Simulation summary

Crystal; Case; Functional; Remark; Result
Ge(001)-(2×1), bare except at the reaction site; "reaction SbH2* → SbH* + H* (decomposition of an adsorbed fragment; the group's H moves to a surface Ge atom that is bonded to its site, and its Sb atom bonds to a surface Ge atom that is bonded to its site) at neighbouring atoms of two dimers in one row (Ge-SbH2 and Ge-H), 2.56 nm² cell"; r2SCAN+rVV10; a state with two lone dangling bonds may have a lower, spin-polarized form; zero-point correction to the reaction energy 0.03 eV
GaF3(01-12) slab at its fivefold-coordinated site; ligand transfer F* + AlCl3 → Cl* + AlFCl2, which hands Cl to a top Ga atom (originally bonded to 5 F), 2.01 nm² cell; r2SCAN+rVV10; the ligand ends on another atom; zero-point correction to the reaction energy (from the separated reactants to the separated products) 0.00 eV
clean AlAs(110); "reaction GaCl3(g) → GaCl2* + Cl* (dissociative adsorption; GaCl2 goes to the As atom and Cl to the Al atom) at two bonded surface atoms (bare Al and bare As), 1.36 nm² cell"; r2SCAN+rVV10; other bonds change too; zero-point correction to the reaction energy (from the separated reactants to the product) 0.02 eV
pristine TiN(100) surface; "reaction AlMe2* → AlMe* + Me* (further dissociation; following AlMe3 → AlMe2* + Me*; the grafted Al is bonded to one N of the surface), 1.16 nm² cell"; r2SCAN+rVV10; its electronic state is in doubt; zero-point correction to the reaction energy -0.04 eV
amorphous Si2N2O with 1.7 NH2, 3.4 OH and 3.4 NH per nm²; etch step (*NH)2(*O)SiF + H2O(g) → (*NH)2SiF(OH) + *OH (H2O breaking the Si-O back bond), at the Si that starts bonded to F at 1.59, O at 1.64, N at 1.69 and N at 1.71 Å, whose 1.64 Å bond breaks, 1.18 nm² cell; r2SCAN+rVV10; "its edge-sharing tetrahedra may be unusually reactive; one patch of a glass that a learned potential made; one site of one small amorphous model; the surface is metastable, as it has a lower form"; zero-point correction to the reaction energy (from the separated reactants to the product) 0.08 eV
(110)-oriented silicon in which every top surface atom carries one H atom; etch step (*Si)(*SiH)2SiF + F(g) → (*SiH)2SiF2 + *Si• (F• breaking the Si-Si back bond), 1.25 nm² cell; r2SCAN+rVV10; -; zero-point correction to the reaction energy (from the separated reactants to the product) 0.06 eV
Si0.5Ge0.5(100)-(2×1):H (one H per dimer atom); etch step (*Ge)(*GeH)(*Si)SiH + H2O2(g) → (*GeH)(*Si)SiH(OH) + *Ge(OH) (H2O2 breaking the Si-Ge back bond), at the Si that starts bonded to H at 1.49, Si at 2.36, Ge at 2.40 and Ge at 2.45 Å, whose 2.40 Å bond breaks, 1.22 nm² cell; r2SCAN+rVV10; one random arrangement of the alloy; zero-point correction to the reaction energy (from the separated reactants to the product) 0.07 eV
amorphous ZnSnO3; reaction Zn-O + H2 → Zn-H + H-O of one molecule with one Zn-O bond, at one 2.06 Å bond picked as typical, with the attacked Zn bonded to 5 O, and the leaving O to 2 Sn and 2 Zn at angles of 104°, 109° and 110° to the bond; r2SCAN+rVV10; "a learned potential made the glass; reducing the cations instead may be far more favourable; the attacked bond doesn't fully break"; zero-point correction to the reaction energy (from the free gas and the empty glass) 0.23 eV
OH-terminated amorphous HfO2 (6.7 OH nm⁻²); "reaction O-H* + Si2Cl6 → O-Si(SiCl3)Cl2* + HCl (first ligand exchange; SiCl3 = trichlorosilyl), 1.19 nm² cell"; r2SCAN+rVV10; "one patch of a glass that a learned potential made; other bonds change too"; zero-point correction to the reaction energy (from the separated reactants to the separated products) -0.11 eV
adsorbate-free Pt(111); reaction Ti(NMe2)4 → Ti(NMe2)3* + NMe2* (dissociative adsorption), 1.07 nm² cell; r2SCAN+rVV10; "its electronic state is in doubt; other bonds change too"; zero-point correction to the reaction energy (from the separated reactants to the product) -0.02 eV
BPSG oxide with atomic ratios B/Si = 3/14 and P/Si = 2/14 (simulation cell Si28B6P4O75); reaction Si-O + HCl → Si-Cl + H-O of one molecule with one Si-O bond, at one 1.6 Å bond picked as typical, with the attacked Si bonded to 4 O, and the leaving O to 2 Si at an angle of 138° to the bond; r2SCAN+rVV10; "the glass is a bond-switching model; the attacked bond doesn't fully break"; zero-point correction to the reaction energy (from the free gas and the empty glass) 0.10 eV